According to hybrid DFT (HSE06), a lanthanum–yttrium defect pair (La_Zr–Y_Zr) in monoclinic zirconium(IV) oxide (lowest formation energy configuration for each q) (remark: not checked against measurements) has a formation energy change ΔE_form of the defect in charge state 0 for a -1.5% hydrostatic change in cell volume of 347 meV, a formation energy change ΔE_form of the defect in charge state 0 for a +1.5% hydrostatic change in cell volume of -382 meV, a change in defect formation energy at -2% biaxial strain in the (001) plane for charge state 0 of 571 meV, a change in defect formation energy at +2% biaxial strain in the (001) plane for charge state 0 of -656 meV, a strain-induced shift in formation energy for charge state q = 0, uniaxial stress along [100], ε = -1% of 60 meV and a strain-induced shift in formation energy for charge state q = 0, uniaxial stress along [100], ε = +1% of -77 meV.

According to harmonic transition-state theory on optB88-vdW//rev-vdW-DF2, the reaction cyclo[CCHCHCHCHCHCHCH]* → CHCHCHCHCHCCHCH* on Al/Cu-terminated η2-CuAl(001) (axes b < c < a) (remark: the same calculation in rev-vdW-DF2 missed its lab check on barriers) has a log10 k_fwd (s⁻¹) at 200 °C of 0.4, a log10 k_fwd (s⁻¹) at 300 °C of 2.5, a log10 k_fwd (s⁻¹) at 400 °C of 4.0 and a log₁₀ of the backward rate constant kb (s⁻¹) at 300 °C of 2.2.

According to hybrid DFT (HSE06), a carbon–tin defect pair (C_O–Sn_Hf) in m-hafnium(IV) oxide (charge +1, spin 1/2, on the O site with 3 Hf at a mean 2.08 Å, about C1 symmetry, nucleus: O with 4 Hf at 2.11 to 2.25 Å, 2.7 Å from the atom with the most spin) (remark: this charge is never the stable one) has an isotropic part of the ¹⁷O hyperfine tensor of -9.63 MHz, a ¹⁷O anisotropic hfi parameter (A∥ − a)/2 of -2.92 MHz, a ¹⁷O quadrupolar coupling constant CQ of -0.79 MHz, an EFG asymmetry (Vxx − Vyy)/Vzz of 0.55, a Voronoi atomic spin population ρ of 0.020 electrons and a Ns↑ − Ns↓ in the atom's PAW sphere of 0.001 electrons.

According to LAK on r2SCAN geometries, an O atom (bonded to 2 Ga and 1 Zn; 3.26 Å from the defect) at an O vacancy with one H 3.4 Å away (charge +1; as H on metal; the missing O was bonded to 2 Ga and 1 Zn; the metals nearest to the vacant site are Ga at 1.7 Å, Ga at 2.0 Å, Zn at 2.1 Å, Ga at 3.3 Å and Zn at 3.4 Å) in amorphous gallium-zinc oxide (2:1 Ga:Zn) (remark: such values missed their lab check; a learned potential made the glass) has a ¹⁷O quadrupole coupling constant (C_Q) of 5.63 MHz.

According to HSE06 on r2SCAN geometries, a Zn atom (bonded to 4 O at 1.94 to 2.09 Å) in a-InGaZnO (In:Ga:Zn = 1:3:6) (defect-free, melt-quenched sample 5) (remark: such values missed their lab check; a learned potential made the glass) has a ⁶⁷Zn C_Q of 17.0 MHz.

At the HSE06-D3(BJ)//r2SCAN+rVV10 level, the reaction O-H* + TiI4 → O-TiI3* + HI (first ligand exchange) on hydroxylated α-Al2O3(0001), with 15.3 bridging OH per nm² (in-plane supercell area of 1.37 nm²) (remark: not checked against measurements) shows an E(pre-reaction complex) − E(surface) − E(gas-phase reactant) of -2.30 eV, a ΔE_rxn (separated reactants → separated products) of -1.31 eV, a net energy change from isolated reactants to isolated products at the most favorable site examined of -1.98 eV, a net energy change for adsorption plus surface reaction, starting from separated reactants and excluding product desorption of -1.91 eV and an energy required to desorb the gaseous product of 0.60 eV.

According to r2SCAN+rVV10, a potassium dopant on a cadmium site in wurtzite cadmium(II) selenide has a number of unpaired electrons (q = 0) of 1 and a number of unpaired electrons (q = -1) of 0.0.

According to RPBE//rev-vdW-DF2, the reaction Si2Cl6* → 2 SiCl3* on Si-terminated IrSi(011) (axes b < a < c) precovered with 7.6 Cl per nm² (in-plane cell area 1.57 nm²) (remark: the layer rearranges into a higher form than its reference, and a lower one may exist; only an estimate, as no saddle converged; the clean surface's value is doubtful; it binds differently on the clean surface) has a transition-state destabilisation relative to the clean surface, both energies referenced to the gas (positive = less stable) of 4.55 eV.

At the hybrid DFT (HSE06) level, an In dangling bond (backed by two P and one O) with Si in place of the In near the interface of Al2O3 on In-terminated InP(001) (interface 2: InP(001)/Al2O3, lower InP face, cation termination, 0.3 Å into InP) (remark: one site in one model; a metastable level; a nearby site is lower; a lower state of another sort isn't counted; this method missed its lab check) shows a 0/-1 CTL relative to the InP VBM of 1.28 eV.

At the HISS level, an O vacancy near the interface of nitrided SiO2 on 4H-SiC(11-20) (0.6 Å into the amorphous SiO2 from interface 1, at a site bonded to 2 Si, Fermi level at the VBM of 4H-SiC, against O2 molecules) (remark: one site in one model; not checked against measurements) shows an E_f (q = +2) of 5.21 eV, an E_f (q = +1) of 5.81 eV, an E_f (q = 0) of 6.23 eV and an E_f (q = -1) of 11.43 eV.

At the hybrid DFT (HSE06) level, an O atom (bonded to 2 Hf at 2.03 to 2.04 Å and 1 Zn at 2.07 Å; 2.4 Å from the defect's centre; 1.5 Å into the amorphous HfO2 from the interface) at an O vacancy with added NH (charge 0; 0.1 Å into the amorphous In3GaZn2O8 from the interface) in a stack of a-HfO2/a-In3GaZn2O8 stack (remark: one small model of the interface; a lower structure may be missing) shows an IAO partial charge on O in the ground state of -0.90 e.

At the optB88-vdW//rev-vdW-DF2 level, AlCl3 adsorbed on the mixed aluminum/iridium-terminated (110) face of IrAl already carrying 3.9 aluminum adatoms per square nanometer (in-plane cell area 1.02 nm²) (remark: the same calculation in rev-vdW-DF2 missed its lab check on clean surfaces; it may split as it lands) shows a ΔE_ads (negative for stable adsorption) of -2.19 eV and a ΔΔE_ads vs. clean surface (positive = weaker binding) of -0.11 eV.